Formula, System, Method, Contribution of iridium 5d atomic orbitals to the molecular orbital holding the excess electron in the dissociated anion [%], Contribution of carbon 2p atomic orbitals to the molecular orbital holding the excess electron in the dissociated anion [%], Contribution of oxygen 2p atomic orbitals to the molecular orbital holding the excess electron in the dissociated anion [%], "Excess-electron orbital RMS radius, dissociated anion [Å]"
gaseous IrCp(CO)(thf), name: carbonyl(cyclopentadienyl)(tetrahydrofuran)iridium, ωB97M-V//ωB97X-D3(BJ), 53, 37, 7, 1.9